Calculated properties

According to r2SCAN, the (010) surface of CsH2N (P21/m) (10.4 Å film) has an ionisation energy of 3.02 eV. At the r2SCAN level, a Sc2ZrGa2(100) slab (P4/mbm, No. 127) (11.4 Å film) shows a γ_surf of 1.72 J m⁻². According to N12, ordered Ta0.5Nb1.5Ga (Amm2, No. 38) has a formation energy from the elements of -0.25 eV atom⁻¹. According to HISS, LaAg4Zn8 (C2/m, No. 12) has a D(E) averaged from about 0.4 eV below to about 0.4 eV above EF of 0.390 states/eV per atom.